DFT results

We ran PET-OMat-S (machine-learned potential) on Zr4MoIr3 (I4/mmm) and found that its arithmetic mean of the Voigt and Reuss shear moduli is 57.46 GPa, its modulus of elasticity (Hill average) is 156.0 GPa, its second-order elastic constant C11 is 265.1 GPa, its second-order elastic constant C12 is 145.0 GPa, its second-order elastic constant C13 is 136.7 GPa and its second-order elastic constant C33 is 277.4 GPa. We ran r2SCAN meta-GGA on Ba2CaSe2F2 (P-4m2) and found that its arithmetic mean of the Voigt and Reuss shear moduli is 19.46 GPa, its modulus of elasticity (Hill average) is 50.96 GPa, its second-order elastic constant C11 is 83.14 GPa, its second-order elastic constant C12 is 18.02 GPa and its second-order elastic constant C13 is 32.80 GPa. When Co5Al3 (Cmmm) is calculated with SevenNet-l3i5 (machine-learned potential), the arithmetic mean of the Voigt and Reuss shear moduli is 79.51 GPa, the modulus of elasticity (Hill average) is 211.5 GPa, the Poisson's ratio (Hill) is 0.330, the longitudinal wave velocity of the polycrystalline aggregate is 6.794 km/s, the transverse wave speed cT in a polycrystalline solid is 3.424 km/s and the elastic Debye temperature θD is 506.4 K. We ran SevenNet-0+D3(BJ) (machine-learned potential) on C7H7IO4 (P-1) (remark: doubtful: it relaxed to a cell whose proportions differ from the given one's by over 8%) and found that its arithmetic mean of the Voigt and Reuss shear moduli is 3.31 GPa, its modulus of elasticity (Hill average) is 8.87 GPa and its Poisson's ratio (Hill) is 0.342. When Au2Al2SeS3 (C2) is calculated with DFT (PBEsol), the arithmetic mean of the Voigt and Reuss shear moduli is 19.10 GPa, the modulus of elasticity (Hill average) is 50.96 GPa, the Poisson's ratio (Hill) is 0.334, the longitudinal wave velocity of the polycrystalline aggregate is 3.514 km/s, the transverse wave speed cT in a polycrystalline solid is 1.754 km/s and the elastic Debye temperature θD is 212.9 K. We ran PET-OMat-S (machine-learned potential) on Co6PtGe4 (P3m1) and found that its arithmetic mean of the Voigt and Reuss shear moduli is 42.01 GPa, its modulus of elasticity (Hill average) is 115.6 GPa, its second-order elastic constant C11 is 239.0 GPa, its second-order elastic constant C12 is 153.2 GPa, its second-order elastic constant C13 is 115.8 GPa and its second-order elastic constant C33 is 180.5 GPa. When BaTaNO2 (P4/mmm) is calculated with DFT (PBEsol), the arithmetic mean of the Voigt and Reuss shear moduli is 132.9 GPa, the modulus of elasticity (Hill average) is 327.5 GPa, the second-order elastic constant C11 is 391.7 GPa, the second-order elastic constant C12 is 106.4 GPa and the second-order elastic constant C13 is 98.70 GPa. When HgZr2Mo (P4/mmm) is calculated with PET-OMat-S (machine-learned potential), the arithmetic mean of the Voigt and Reuss shear moduli is 28.85 GPa, the modulus of elasticity (Hill average) is 79.17 GPa, the second-order elastic constant C11 is 181.6 GPa, the second-order elastic constant C12 is 82.51 GPa, the second-order elastic constant C13 is 86.16 GPa and the second-order elastic constant C33 is 102.2 GPa. When Ti5Co (P4/mmm) is calculated with PET-OMat-S (machine-learned potential), the arithmetic mean of the Voigt and Reuss shear moduli is 44.80 GPa, the modulus of elasticity (Hill average) is 119.1 GPa, the second-order elastic constant C11 is 185.7 GPa, the second-order elastic constant C12 is 76.44 GPa, the second-order elastic constant C13 is 91.37 GPa and the second-order elastic constant C33 is 156.3 GPa. We ran DFT (PBEsol) on wurtzite AlSb (P63mc) and found that its arithmetic mean of the Voigt and Reuss shear moduli is 28.01 GPa, its modulus of elasticity (Hill average) is 71.60 GPa, its ΔE relative to Pa-3 is -79.66 meV atom⁻¹, its Poisson's ratio (Hill) is 0.278 and its Vickers hardness (empirical model) is 4.229 GPa. Experiment gives AlSb (F-43m) a shear modulus of 32.5 GPa (isotropic average), a Young's modulus of 83 GPa (polycrystal, 298 K) and a Knoop hardness of 4 GPa. Experiment gives AlSb (zincblende, F-43m) a Poisson's ratio of 0.33. When CuSbN2 (I-42d) is calculated with PET-OMAD-S (machine-learned potential), the arithmetic mean of the Voigt and Reuss shear moduli is 34.89 GPa, the modulus of elasticity (Hill average) is 96.36 GPa, the second-order elastic constant C11 is 154.2 GPa, the second-order elastic constant C12 is 119.4 GPa, the second-order elastic constant C13 is 122.4 GPa and the second-order elastic constant C33 is 180.9 GPa. We ran SevenNet-0 (machine-learned potential) on LaPtSn2 (P21/m) and found that its arithmetic mean of the Voigt and Reuss shear moduli is 14.21 GPa, its modulus of elasticity (Hill average) is 40.03 GPa, its Poisson's ratio (Hill) is 0.409, its longitudinal wave velocity of the polycrystalline aggregate is 3.178 km/s, its transverse wave speed cT in a polycrystalline solid is 1.248 km/s and its elastic Debye temperature θD is 142.1 K.